{"formula": "Ga5Co4Rh", "sg": "P4/mmm, #123", "case": "(110) surface plane, 6.1 Å film", "xc": "DFT-HSE06", "DOS near E_F (about ±0.2 eV) [states/eV per atom]": 0.215, "largest atomic spin magnetic moment [μB]": 1.806}
{"formula": "NiRu4Si5", "sg": "C2/m, #12", "case": "(100) surface plane, 5.9 Å film", "xc": "TM", "DOS near E_F (about ±0.2 eV) [states/eV per atom]": 0.647}
{"formula": "Ag3O4", "case": "(010)-oriented film, about 9 Å thick", "xc": "DFT-r2SCAN", "DOS near E_F (about ±0.2 eV) [states/eV per atom]": 0.583}
{"formula": "CoCu2Al", "sg": "R3m", "case": "(11-20) surface, 7.8 Å film", "xc": "DFT-HSE06", "magnetic moment [μ_B/atom]": 0.5}
{"formula": "Zn4AgSr5", "sg": "P4/mmm, #123", "case": "(110) surface plane, 8.1 Å film", "xc": "DFT-PBEsol", "DOS near E_F (about ±0.2 eV) [states/eV per atom]": 0.891}
{"formula": "1T-TiTe2", "sg": "P-3m1", "measured": "a = 3.782 Å (CdI2 type, X-ray diffraction)", "xc": "r²SCAN+D3(BJ)", "unit cell dimension a [Å]": 3.776, "c-axis length [Å]": 6.564}
{"formula": "Zn4NiSc", "sg": "Pmma, #51", "case": "Mn-for-Sc substitution, 1 in 4", "xc": "SevenNet-l3i5 (machine-learned potential)", "energy of substitution [eV]": 1.9}
{"formula": "Au2Pd6Nb", "sg": "Immm, #71", "xc": "DFT-r2SCAN", "D_calc [g/cm³]": 13.25, "mean distance to the closest neighbouring atom [Å]": 2.749, "unit cell dimension a [Å]": 3.917, "lattice parameter b [Å]": 8.430, "c-axis length [Å]": 8.542, "average distance d_avg from Pd to the 12 nearest atoms [Å]": 2.810}
{"formula": "ZrSn4S7Se3", "sg": "P3m1", "case": "As substituting for Se (site 1 of 3), 1 in 9", "xc": "vdW-DF-cx", "remark": "doubtful", "total spin magnetic moment of the cell [μB]": 0.005, "largest atomic spin magnetic moment [μB]": 0.001}
{"formula": "NiFeSe4", "sg": "P2_1/c, #14", "xc": "DFT-HSE06", "magnetic moment [μ_B/atom]": 0.3}
{"formula": "BiFe2CaO6", "sg": "R3, #146", "case": "Mn-for-Fe substitution (site 2 of 2), 12.5% Mn", "xc": "DFT-HSE06", "total spin magnetic moment of the cell [μB]": 35, "largest atomic spin magnetic moment [μB]": 3.954}
{"formula": "IrCoTi", "sg": "Imma, #74", "xc": "revTPSS", "DOS near E_F (about ±0.4 eV) [states/eV per atom]": 1.370}